When the Ca–S complex (Ca(Ga)–S(N)) in gallium mononitride (+1 charge state, S = 1/2, symmetry close to Cs) is calculated with r2SCAN on HSE06 geometries, the spin population summed over all Ca atoms is 0.04 electrons, the spin population summed over all Ga atoms is -0.02 electrons, the spin population summed over all N atoms is 0.98 electrons and the spin population summed over all S atoms is 0.01 electrons.